Calculated properties

With harmonic transition-state theory on r2SCAN+rVV10//rev-vdW-DF2, we obtain for the elementary step RuCl2(CO)3* → RuCl2(CO)2* + CO* on Ru(0001) at an Al precoverage of 13.8 nm⁻² (1.02 nm² surface supercell) (remark: the same calculation in rev-vdW-DF2 missed its lab check on clean surfaces' barriers; an adsorbed state may be short-lived; it may split as it lands; the surface itself rearranges; only an estimate, as no saddle converged; may be too fast, as any rise to the separated fragments isn't counted) a log10(kf/s⁻¹) at 200 °C of -0.3, a log10(kf/s⁻¹) at 300 °C of 2.1 and a log10(kf/s⁻¹) at 400 °C of 3.8.
With harmonic transition-state theory on RPBE//rev-vdW-DF2, we obtain for the reaction Cu(dmap)2* → Cu(CH3N(CH3)CH2CH(CH2)O)(dmap)* + H* on Al-terminated θ-CuAl2(001) (dmap: 1-dimethylamino-2-propoxide) (remark: a bond is so stretched that an adsorbate may be little more than its pieces) a log10(kf/s⁻¹) at 200 °C of -3.8, a log10(kf/s⁻¹) at 300 °C of -0.8 and a log10(kf/s⁻¹) at 400 °C of 1.3.